First-principles data

COOH on Cp-precovered Rh(211) (1.7 Cp/nm²), slab area 1.78 × 10⁻¹⁴ cm² per cell
functional: rev-vdW-DF2
remark: the search may have missed a lower arrangement of the layer
minimum bond length from adsorbed-species oxygen to surface rhodium: 2.15 angstrom
minimum bond length from adsorbed-species carbon to surface rhodium: 1.96 angstrom
largest O-C bond length inside the adsorbate: 1.35 angstrom
internal O-H bond length of the adsorbate: 0.98 angstrom

amorphous In-Zn oxide (In:Zn = 1:2), O atom (bonded to 1 In and 3 Zn; 3.28 Å from the defect) at an O vacancy with two H 4.1 and 4.2 Å away (charge 0; as two H on metals; the missing O was bonded to 4 In; the metals nearest to the vacant site are In at 2.3 Å, In at 2.6 Å, In at 2.6 Å, In at 2.8 Å and Zn at 3.0 Å)
functional: HSE06 on r2SCAN geometries
remark: such values missed their lab check; a learned potential made the glass
¹⁷O quadrupole coupling C_Q (eQV_zz/h): -2.39 MHz

the reaction Si3H8* → SiH3SiHSiH3* + H* on Si-terminated tetragonal WSi2(112) precovered with 12.9 O per nm², 1.24 nm² cell
functional: harmonic transition-state theory on optB88-vdW//rev-vdW-DF2
remark: the same calculation in rev-vdW-DF2 missed its lab check on clean surfaces' barriers; the surface itself rearranges; it may split as it lands; may include a further rebuilding of the surface
lg(k<sub>fwd</sub>/s⁻¹) at 200 °C: -1.5
lg(k<sub>fwd</sub>/s⁻¹) at 300 °C: 0.8
lg(k<sub>fwd</sub>/s⁻¹) at 400 °C: 2.5

AlRh [Pm-3m, cubic], Mg diffusion via vacancies, Rh sublattice, paired with V_Rh, rich limits at the elemental references or the onset of spontaneous vacancy formation, other compounds not considered
functional: optB86b-vdW on r2SCAN geometries
remark: the same calculation in r2SCAN missed its lab check; an upper bound; diffusion in real samples may be far faster
E<sub>a</sub> for diffusion, equilibrium c<sub>v</sub>, Rh-rich: 5.04 eV
E<sub>a</sub> for diffusion, equilibrium c<sub>v</sub>, Al-rich: 3.31 eV

adsorbed SiH<sub>3</sub>SiH<sub>2</sub>SiH<sub>2</sub> on Si-terminated TaSi<sub>2</sub>(10-12) carrying 6.5 pre-adsorbed I per nm², slab area 1.53 × 10⁻¹⁴ cm² per cell
functional: rev-vdW-DF2
remark: an adsorbed state may be short-lived; the search may have missed a lower arrangement of the layer
net QTAIM charge on the adsorbate: -0.05 e
ΔΦ<sub>ads</sub>: 0.05 eV
largest harmonic frequency of the adsorbed species: 2193 cm⁻¹

hydroxylated α-cristobalite SiO<sub>2</sub>(101) (single silanols, 4.9 OH/nm²), gain peak (mostly the Si-O stretch of O bonded to Si and Zn) in the infrared difference spectrum (after less before, reacting groups only, field normal to the surface, 20 cm-1 line width) of the step Zn-O-H* + Hf(NMe2)4 → Zn-O-Hf(NMe2)3* + HNMe2 (earlier: ZnMe2 binds at O-H and loses Me as CH4, then H2O replaces the grafted group's Me with OH, releasing CH4), computational cell 1.6 nm² in area
functional: r2SCAN+rVV10
remark: not checked against measurements; the product may have lower forms
per-cell gain in infrared absorption intensity, given as that of one equally tall line: 170 km/mol

adsorbate-free Mo(110), Si atom (in C2H6FSi; bonded to F and 2 C, and to 2 Mo of the surface) of reacted SiMe3F (split into C2H6FSi (on Mo) and CH3 (on Mo)), coverage 0.89 × 10¹⁴ cm⁻²
functional: PBEsol ΔSCF on r2SCAN+rVV10 geometries
remark: its lab check passed, but had no case like this; other products may be lower
E<sub>B</sub>(Si 2p3/2) (E<sub>F</sub> = 0, calibrated to one experimental line): 100.61 eV

transition state for the gas-phase silylation reaction HfCl<sub>4</sub> + Si<sub>2</sub>Cl<sub>6</sub> → Hf(SiCl<sub>3</sub>)Cl<sub>3</sub> + SiCl<sub>4</sub>, singlet reaction channel
functional: ωB97X-D3(BJ)
magnitude of ν<sub>imag</sub>: 112 cm⁻¹
hafnium–chlorine interatomic distance (shorter additional reactant–reactant bond): 2.73 angstrom
MBO(Hf–Cl) for the shorter additional inter-reactant bond: 0.34
length of the longer additional bond between the reactants (Hf-Cl): 2.79 angstrom
Hf–Cl Mayer bond order (longer extra bond linking the reactants): 0.29
Hirshfeld charge of the first reactant fragment: -0.10 e

clean Si(001)-2×1, band of the Si-H stretch of SiH2 bonded to Cl and Ge (2 modes per cell) at the reacting site after the step SiH3Cl(g) → SiH2Cl* + H* (at the two atoms of one dimer (bare Si and bare Ge)), 2.4 nm² cell
functional: rev-vdW-DF2
remark: the product may have lower forms
intensity-weighted band center in the harmonic approximation: 2151 cm⁻¹

surface-bound Si atom on the Al-terminated Al<sub>3</sub>Ti(110) slab, Si coverage 1.4 atoms/nm², lowest-energy site
functional: rev-vdW-DF2
remark: metastable, as a structure with a displaced host atom lies lower
height of Si relative to the top atomic plane of the clean surface: 0.93 angstrom
distance between Si and the closest Al atom: 2.45 angstrom
Bader net atomic charge Q(Si): -1.42 e

monoclinic O<sub>2</sub>Zr, Zn<sub>Zr</sub>, charge -1, spin 1/2, about C1 symmetry, nucleus: Zr with 7 O at 2.06 to 2.28 Å, 2.13 Å from the atom with the most spin
functional: r2SCAN on HSE06 geometries
remark: this charge is never the stable one
e²qQ/h (⁹¹Zr): 18.8 MHz
Voronoi atomic spin population ρ: -0.010 electrons

wurtzite AlN [P6<sub>3</sub>mc, hexagonal], Be<sub>Al</sub>-Ge<sub>Al</sub> complex, ground-state structure at each charge state q
functional: HSE06
remark: not checked against measurements
lowest eigenvalue of the elastic dipole tensor in charge state +1, with the Fermi level at the VBM (positive for lattice expansion): -7.0 eV
P<sub>2</sub> (principal elastic dipole components ordered P<sub>1</sub> ≤ P<sub>2</sub> ≤ P<sub>3</sub>, positive = expansive), q = +1, E<sub>F</sub> = E<sub>VBM</sub>: -6.4 eV
largest principal value of the elastic dipole tensor in charge state +1 with the Fermi level at the VBM (positive for lattice expansion): 6.2 eV

five-coordinate site of α-AlF<sub>3</sub>(01-12), ligand transfer F* + SiHCl(CH3)2 → H* + SiFCl(CH3)2, which hands H to a top Al atom (originally bonded to 5 F), periodic surface cell, 1.92 nm² in area
functional: r2SCAN+rVV10
interatomic H-Al distance in the activated complex (bond made by the reaction): 1.57 angstrom
interatomic Si-F distance in the activated complex (bond made by the reaction): 1.91 angstrom
r(Si-H) at the TS, bond broken: 2.38 angstrom
r(F-Al) at the TS, bond broken: 2.36 angstrom
ν<sub>imag</sub> of the transition state (lower bound): 126 cm⁻¹

Si<sub>0.5</sub>Ge<sub>0.5</sub>(100) with each dimer bearing OH at its Si end and H at its Ge end, on alternating sides from dimer to dimer along the row, band of the symmetric Hf-Cl stretch of Cl bonded to Hf (one mode per cell) at the reacting site after the step O-H* + HfCl4 → O-HfCl3* + HCl, computational cell 1.2 nm² in area
functional: PBEsol
remark: one random arrangement of the alloy; the product may have lower forms
harmonic normal-mode frequency: 361 cm⁻¹

BeO [P6<sub>3</sub>mc, hexagonal], wurtzite, (10-10)[-12-10] shear, all other stress components relaxed
functional: r2SCAN
volume strain ε<sub>V</sub> under 1.4% applied shear strain: 0.0 %
volume strain ε<sub>V</sub> under 3.5% applied shear strain: 0.0 %
volume strain ε<sub>V</sub> under 7% applied shear strain: 0.0 %
volume strain ε<sub>V</sub> under 10.5% applied shear strain: 0.1 %
volume strain ε<sub>V</sub> under 14% applied shear strain: 0.1 %
volume strain ε<sub>V</sub> under 17.5% applied shear strain: 0.1 %

aqueous cleavage of the Si-Si bond of SiF2-Si on an edge of a ten-atom cage cut from silicon and capped with H, as on a (100) face (a cluster model of silicon) by acid hydrolysis with H3O⁺, 3 added explicit waters, c(etchant) = 1 mol/L, along the associative path
functional: r2SCAN-D4/SMD//B3LYP-D4
remark: this method missed its lab check; probably too high, as the hydronium must stay beside the bond
G(reactant complex) − G(separated reactants) at 25 °C: 38.4 kJ/mol
ΔG(INT1, adduct) at 25 °C relative to separated reactants: 71.4 kJ/mol
Gibbs free energy of the second intermediate (adduct) relative to the separated reactants at 25 °C: 84.0 kJ/mol
Gibbs free energy change ΔG from the free reactants to the 3rd intermediate (bond broken, central atom bearing a new group) at 25 °C: 109.6 kJ/mol
product-complex free energy at 25 °C, referenced to the free reactants: -46.4 kJ/mol

amorphous indium-gallium oxide (1:2 In:Ga), Ga atom (bonded to 6 O at 1.92 to 2.16 Å), sample 8, generated by quenching, no defect introduced
functional: LAK on r2SCAN geometries
remark: such values missed their lab check; a learned potential made the glass
⁷¹Ga NMR quadrupolar coupling parameter C_Q: 16.4 MHz

pristine (110) face of RuAl, ordered monolayer of the carboxylic acid C3H6O2 (R-COOH → RCOO* + ½ H2, R = ethyl), grafting density 3.19 molecules/nm², 2 per simulation cell
functional: rev-vdW-DF2
remark: r2SCAN+rVV10's magnetism here may be an artefact
avg. no. of bonds to substrate: 2 per molecule
mean bonding distance between oxygen in the molecule and ruthenium in the surface: 2.11 angstrom

bixbyite In2O3 [Ia-3], Ru on In's site, charge +1, spin 1, on the In site with 6 O at a mean 2.18 Å, about Ci symmetry, nucleus: O with 1 Ru at 2.05 Å and 3 In at 2.19 to 2.25 Å, 2.05 Å from the atom with the most spin, mean of 2 alike
functional: PBEsol on HSE06 geometries
isotropic hyperfine interaction with the oxygen-17 nucleus: -0.04 MHz
anisotropic part b of the ¹⁷O hyperfine interaction (A∥ = a<sub>iso</sub> + 2b): -2.86 MHz
oxygen-17 quadrupole coupling constant (QCC): -2.94 MHz
Voronoi atomic spin population ρ: 0.033 electrons

MgO with a hydroxylated (111) face carrying bridging OH at an areal density of 13.1 nm⁻², O atom (in C5H5MgO3; bonded to 2 O) of the adsorbed product of the step O-Mg(C5H5)* + O3 → O-Mg(C5H5O3)* (earlier: MgCp2 binds at O-H and loses Cp as CpH), coverage 1.09 × 10¹⁴ cm⁻²
functional: r2SCAN on r2SCAN+rVV10 geometries
remark: the product may have lower forms
Bader atomic charge q(O) in the electronic ground state: -0.07 e

amorphous In-Ga-Zn oxide (In:Ga:Zn = 5:1:3), O atom (bonded to 2 In, 1 Ga and 1 Zn; 2.63 Å from the defect) at an O vacancy holding one H (charge -1; as H on metal; the missing O was bonded to 2 In, 1 Ga and 1 Zn; nearest metals Ga at 1.8 Å, In at 2.1 Å, In at 2.2 Å, Zn at 2.2 Å and In at 3.5 Å)
functional: r2SCAN
remark: such values missed their lab check; a learned potential made the glass; it may ionize in a larger cell; metals trap two of the electrons, and in HSE06 such forms are almost never as stable as charge +1
¹⁷O quadrupole coupling C_Q (eQV_zz/h): -1.63 MHz
quadrupole asymmetry parameter η: 0.74

glassy InGaZnO<sub>4</sub>, reaction Ga-O + NH3 → Ga-NH2 + H-O of one molecule with one Ga-O bond, at one 2 Å bond picked for a low transition state, with the attacked Ga bonded to 5 O, and the leaving O to 2 Ga and 2 In at angles of 93°, 100° and 121° to the bond, at the transition state
functional: r2SCAN+rVV10
remark: a learned potential made the glass; other bonds change too; the attacked bond doesn't fully break
Bader charge on Ga at the site of attack: 1.96 e
net atomic charge of the leaving O from Bader analysis: -1.34 e
q<sub>Bader</sub>(N of the molecule): -1.36 e
transferred-H Bader charge: 0.64 e

Pd [Fm-3m, cubic], Ar<sub>i</sub> diffusion, ground state Ar on a Pd site with the Pd atom pushed out, 1 bar Ar, dilute limit, no compound formation
functional: r2SCAN+rVV10 + harmonic transition-state theory on rescaled r2SCAN geometries and vibrations
remark: not checked against measurements; run without spin, though r2SCAN would give the crystal moments; the small cell strains the interstitial, raising its energy; the small cell strains the saddle, raising its energy; a lower path may have been missed; reaching this path from the most stable site may cost more
log10 permeability in atoms/(m·s) at 100 °C: -101.7
log10 permeability in atoms/(m·s) at 400 °C: -49.2
log10 permeability in atoms/(m·s) at 800 °C: -24.9

substitutional gallium on an zirconium site in a-Ru<sub>50</sub>Zr<sub>50</sub>, mean of the per-site values
functional: RPBE on r2SCAN geometries
remark: not checked against measurements; a learned potential made the glass; only 1 site gave a value; sites were chosen for an easy hop of the host's atom
impurity–vacancy binding energy with a neighboring V_Zr (positive values mean attraction): 0.05 eV
activation barrier for a jump into an adjacent vacant Zr site: 0.21 eV

Ru(CH<sub>2</sub>CHCH<sub>2</sub>)<sub>2</sub>(cod)(g) + SiH<sub>2</sub>Cl<sub>2</sub>(g) → Ru(CH<sub>2</sub>CHCH<sub>2</sub>)(cod)Cl(g) + SiH<sub>2</sub>ClCH<sub>2</sub>CHCH<sub>2</sub>(g), cod: 1,5-cyclooctadiene
functional: PBE0-D3(BJ)//ωB97X-D3(BJ)
remark: not checked against measurements; part of the path wasn't followed, so the barrier may be higher
enthalpy barrier at 298 K with respect to the free reactants on the singlet potential energy surface: 126.0 kJ/mol

cubic Y2O3 [Ia-3], Hf on Y's site, charge -1, on the Y site with 6 O at 2.25 to 2.33 Å, atom: O with 3 Y at 2.19 to 2.27 Å and 1 Hf at 2.76 Å, 2.8 Å from the defect
functional: PBEsol ΔSCF on r2SCAN geometries
remark: such values missed their lab check
E<sub>B</sub>(O 1s) − E<sub>B</sub>(O 1s, perfect crystal): -0.76 eV

EI channel yielding a rearranged dimethylacetamidinate ion Me-amd⁺ and neutral Mn(OH) from gas-phase Mn(OH)(Me-amd), with 2 electrons outgoing, Me-amd: N,N'-dimethylacetamidinato
functional: r2SCAN-D4//ωB97X-D3(BJ)
remark: not checked against measurements
thermochemical threshold at 0 K: 11.85 eV

the gas-phase dissociative ionization e⁻ + SiCl(NMe2)2 → SiCl(NMe2) + NMe2⁺ (rearranged) + 2 e⁻
functional: r2SCAN-D4//ωB97X-D3(BJ)
remark: not checked against measurements
thermochemical threshold at 0 K: 7.96 eV

Ni [Fm-3m, cubic], isolated [111] nanowire with a diameter of 0.56 nm, made, 14 atoms/cell, 300 K, I ∥ wire axis
functional: PBEsol
remark: not checked against measurements; a lower magnetic state may have been missed
G<sub>ball</sub>: 2.44 G₀
specific ballistic conductance G<sub>b</sub>/A: 0.781 ×10¹⁵ S/m²
ballistic conductance per unit area relative to bulk: 0.429
fraction of bulk conductivity at the same constant scattering time: 0.274
majority-spin fraction of the ballistic conductance: 37 %

reaction Pt(CH3)3(Cp)* → Pt(CH3)2(Cp)* + CH3* on Si-terminated PtSi(011) (axes b < a < c) precovered with 5.7 Cl per nm², slab area 1.58 × 10⁻¹⁴ cm² per cell
functional: r2SCAN+rVV10//rev-vdW-DF2
remark: the same calculation in rev-vdW-DF2 missed its lab check on clean surfaces' barriers; the surface itself rearranges; it binds differently on the clean surface
change in apparent activation energy relative to the clean surface, both measured from the gas phase: 1.22 eV

adsorbate-free W(110), W atom (in Cl4W; bonded to 4 Cl, and to 4 W of the surface) of reacted WCl6 (split into Cl4W (on W) and 2 × Cl (on W)), coverage 0.88 × 10¹⁴ cm⁻²
functional: PBEsol ΔSCF on r2SCAN+rVV10 geometries
remark: not checked against measurements; other products may be lower; less sure for a transition metal in a compound
W 4f7/2 BE shift from W with 6 bonded Cl neighbors in WCl<sub>6</sub> vapor (WF of the adsorbate-free surface added): -6.05 eV

rutile TiO<sub>2</sub> with 1 Er_Ti and 1 H_i per 16-f.u. cell, lowest-energy arrangement identified, zero stress, space group P1, ideal rutile cell setting with a ≤ b
functional: PBEsol on r2SCAN+rVV10 geometries
remark: not checked against measurements; the rutile cell can't hold a distortion that may lower it
mean Born effective charge Z*<sub>aa</sub> of O: -2.96 e
mean O BEC along b: -2.99 e
mean Born effective charge Z*<sub>cc</sub> of O: -3.59 e
mean Born effective charge Z*<sub>aa</sub> of H: 0.77 e
mean H BEC along b: 0.55 e
mean Born effective charge Z*<sub>cc</sub> of H: 0.44 e